Computed values

- InAl3C3 (P-6m2): DFT (PBEsol) lattice constant a 3.403 angstrom, unit-cell parameter c 9.434 angstrom
- VZr (Pm-3m), neutral Zr_V, 32-atom cell: DFT (PBEsol) N(E) within ~0.4 eV of EF 1.370 states/eV per atom, spin polarization near the Fermi level -1.59 %, total magnetization of the cell 1.487 μB, maximum local spin moment 1.773 μB